Computed values

| crystal | symmetry | case | method | remark | result |
|---|---|---|---|---|---|
| MoNbTi6C4 | R3m, #160 | - | DFT (LDA) | - | D(E) averaged from about 0.4 eV below to about 0.4 eV above EF 0.712 states/eV per atom |
| WMg3N3 | Cmcm, #63 | - | DFT (LDA) | - | D(E) averaged from about 0.4 eV below to about 0.4 eV above EF 0.092 states/eV per atom |
| InAlCr8 | P-1, #2 | - | rev-vdW-DF2 | not the ground state; doubtful | D(E) averaged from about 0.4 eV below to about 0.4 eV above EF 0.747 states/eV per atom |
| In4SiGeS2Te4 | Amm2, #38 | at p = 0.5 GPa | DFT-r2SCAN | doubtful: this method may have relaxed the cell to another structure than the given one | D(E) averaged from about 0.4 eV below to about 0.4 eV above EF 0.396 states/eV per atom |
| Sc6AsP2S3 | C2/m, #12 | - | DFT-r2SCAN | - | D(E) averaged from about 0.4 eV below to about 0.4 eV above EF 0.383 states/eV per atom; max. Γ phonon freq. (computed cell) 348.5 cm⁻¹; E_mix (ref. Sc2AsS and Sc2PS, both R-3m) 1.483 meV/atom |
| CsCl-type LiPd | Pm-3m | - | WC | - | D(E) averaged from about 0.4 eV below to about 0.4 eV above EF 0.337 states/eV per atom |
| CdCaSi | Cmcm, #63 | - | optB88-vdW | - | D(E) averaged from about 0.4 eV below to about 0.4 eV above EF 0.219 states/eV per atom |
| YPt2Pd | Cmmm | - | DFT-r2SCAN | - | D(E) averaged from about 0.4 eV below to about 0.4 eV above EF 0.634 states/eV per atom |